DFT results

Crystal; Case; Functional; Bond distance of the new Al-N bond in the product state [Å]
AlN(101̄0) fully covered by NH₂ on the top Al sites and H on the top N sites, one per site; reaction N-H* + AlBr3 → N-AlBr2* + HBr (first ligand exchange), 0.93 nm² simulation cell; r²SCAN+rVV10; 1.80